{"formula": "Hf3ZrN4", "sg": "R-3m", "case": "(11-20) surface, 6.4 Å film", "xc": "GGA-PBEsol", "density of states within about 0.2 eV of the Fermi level [states/eV per atom]": 0.436}
{"formula": "1T-TiTe2", "sg": "P-3m1", "case": "sheet, 5 layers", "xc": "r²SCAN", "density of states within about 0.2 eV of the Fermi level [states/eV per atom]": 0.412}